First-principles data

We ran transition-state theory on PBEsol with r2SCAN+rVV10's prefactor on an Ir monomer on bare GaN(101̄0) (remark: the same calculation in r2SCAN+rVV10 missed its lab check on barriers; assumes that the spin changes freely along the path) and found that its rate per path of hopping in the second easiest direction (25 °C) is 3.5e-18 s⁻¹, its rate per path of hopping in the second easiest direction (100 °C) is 3.7e-12 s⁻¹, its rate per path of hopping in the second easiest direction (250 °C) is 2.8e-05 s⁻¹ and its rate per path of hopping in the second easiest direction (400 °C) is 0.18 s⁻¹. We ran DD-PBE0 on r2SCAN geometries on interstitial Sb in amorphous Al₂O₃ (charge state q = 0, lowest-energy site per supercell, averaged over supercells) (remark: not checked against measurements; a learned potential made the glass) and found that its solution energy (against a free Sb atom) is 1.06 eV. When an O atom (bonded to H and C) of intact adsorbed acetic acid on pristine (0001) facet of α-phase Al₂O₃ (at a coverage of 0.73/nm²) is calculated with r2SCAN on r2SCAN+rVV10 geometries (remark: at best metastable, as a reacted form is lower), the Bader charge of O (ground state) is -1.19 e. When a vacancy of C next to a vacancy of Si in 4H-SiC in P63mc (4H polytype, charge 0, spin 1, on the hexagonal site of Si and the quasi-cubic site of C, about Cs symmetry, nucleus: Si with 4 C at 1.83 to 1.91 Å, 1.83 Å from the atom with the most spin, mean of 2 alike, the 2nd highest in isotropic coupling's size of 3 such) is calculated with DD-PBE0 on HSE06 geometries (remark: the ground state is unsure), the net spin on the atom (in its Voronoi cell) is 0.004 electrons. We ran DFT-r2SCAN on the vacancy (V_Ir) in Ir in #225 and found that its relaxation volume (216-site supercell) is -5.6 Å³ and its distance from the vacant site to the nearest Ir atom is 2.68 Å. When the gas-phase reaction SiMe3(Me-amd) → SiMe3 + Me-amd (Me-amd: N,N'-dimethylacetamidinato) is calculated with a collision-limit estimate on r2SCAN-D4//PBE0-D3(BJ) (remark: not checked against measurements), the log10 of an upper bound on the high-pressure rate constant in s⁻¹ (200 °C) is -20.0, the log10 of an upper bound on the high-pressure rate constant in s⁻¹ (300 °C) is -13.0 and the log10 of an upper bound on the high-pressure rate constant in s⁻¹ (400 °C) is -8.0. When interstitial Au in monoclinic HfO2 in P21/c (net spin 1 μB at charge +2 and 0 μB at charge +1) is calculated with HISS (remark: one charge is never the lowest (negative U); such values missed their lab check), the relaxation energy (charge +2, from the geometry of charge +1) is 1.98 eV and the relaxation energy (charge +1, from the geometry of charge +2) is 1.86 eV. We ran PBE0-D3(BJ) on the gas-phase reaction SiMe3(OEt) + NH3 → SiMe2(NH2)(OEt) + CH4 and found that its reaction enthalpy at 298 K is -62.6 kJ/mol and its reaction entropy at 298 K and 1 bar is -3 J/(mol K). When an isolated pair of neutral Si and P atoms (lowest electronic state found, head-on collision, by centre-of-mass energy) is calculated with scalar-relativistic LDA (remark: not checked against measurements), the distance of closest approach (at 1 eV) is 1.514 Å, the distance of closest approach (at 3 eV) is 1.463 Å, the distance of closest approach (at 10 eV) is 1.339 Å, the distance of closest approach (at 30 eV) is 1.142 Å, the distance of closest approach (at 100 eV) is 0.849 Å and the distance of closest approach (at 300 eV) is 0.613 Å. We ran r2SCAN+rVV10 on a free-standing (11-20) film of 10 cation layers cut from wurtzite (P63mc) ZnO (at +2% biaxial strain, bare) (remark: not checked against measurements) and found that its in-plane stress along the cell's 5.30 Å edge (of the equally strained bulk crystal, positive if tensile) is 4.19 GPa, its in-plane stress perpendicular to the cell's 5.30 Å edge (of the equally strained bulk crystal, positive if tensile) is 3.72 GPa, its in-plane shear stress magnitude along the cell's 5.30 Å edge (of the equally strained bulk crystal) is 0.00 GPa, its surface stress along the cell's 5.30 Å edge (positive if tensile) is -1.07 N/m, its surface stress perpendicular to the cell's 5.30 Å edge (positive if tensile) is -0.69 N/m and its magnitude of the shear surface stress along the cell's 5.30 Å edge is 0.01 N/m. We ran r2SCAN+rVV10 on the reaction Si-O + HBr → Si-Br + H-O of one molecule with one Si-O bond in amorphous SiO2 (at one 1.64 Å bond picked for a low transition state, with the attacked Si bonded to 4 O, and the leaving O to 2 Si at an angle of 128° to the bond, before the molecule comes) (remark: a learned potential made the glass) and found that its Bader charge of the attacked Si is 3.26 e and its Bader charge of the leaving O is -1.62 e. We ran r2SCAN+rVV10 on the etch step *NH + HBr(g) → Br (held as an anion, near the surface but with no covalent bond to it) + *NH-H (HBr splitting its H-Br bond) on AlN(10-10), with one NH2 on each top Al and one H on each top N (0.93 nm² cell) (remark: not checked against measurements; other bonds change too) and found that its reaction energy (from the separated reactants to the product) is -1.68 eV. When an N atom (bonded to 2 C and Mo; one of 2 alike) of gaseous bis(tert-butylimido)bis(dimethylamido)molybdenum (Mo(NtBu)2(NMe2)2) (free gas-phase molecule) is calculated with PBEsol ΔSCF on r2SCAN+rVV10 geometries (remark: its lab check passed, but lacked some of these elements), the core-level N 1s binding energy (from the vacuum level, calibrated to one measured line) is 403.24 eV and the core-level N 1s binding-energy shift (relative to N bonded to 3 H in gaseous NH3) is -2.28 eV. When a Si atom (bonded to 2 H and N, and to O of the surface) of intact adsorbed SiH3(NiPr2) on pristine am-InGaZnO₄ surface (at a coverage of 0.86/nm²) is calculated with r2SCAN on r2SCAN+rVV10 geometries (remark: one small patch, and a learned potential made the glass; partly dissociated, with a bond stretched by over 18%; at best metastable, as a reacted form is lower; a bond of the surface opens), the Bader charge of Si (ground state) is 2.82 e, the Bader charge of Si (with the core hole, counting its charge) is 2.28 e and the adsorbate's gain of Bader electrons with the core hole (which overstates the charge transfer) is 0.54. When the reaction Mo(NMe2)3* + H2 → MoH(NMe2)2* + HNMe2 on amorphous Si3N4 with 4.3 NH2 and 4.3 NH per nm², carrying the product of N-H* + Mo(NMe2)4 → N-Mo(NMe2)3* + HNMe2 (1.16 nm² cell, gas at 10 Pa) is calculated with transition-state theory on rev-vdW-DF2//r2SCAN+rVV10 (remark: not checked against measurements; its edge-sharing tetrahedra may be unusually reactive; one patch of a glass that a learned potential made; the reference surface relaxed to a lower form; the slab has a lower form), the Arrhenius activation energy of the reaction from the adsorbed state (250 °C) is 1.00 eV, the log10 of the rate constant of the reaction from the adsorbed state in s⁻¹ (250 °C) is 3.6 and the log10 of the reaction probability per collision (250 °C) is -12.7. We ran HSE06 on r2SCAN geometries on an O atom (bonded to 3 In and 1 Zn at 2.16 to 2.32 Å) in amorphous phase of In-Ga-Zn-O with 4:2:3 cation stoichiometry (pristine structure from quench run 5) (remark: such values missed their lab check; a learned potential made the glass) and found that its quadrupole coupling C_Q of ¹⁷O is 3.96 MHz.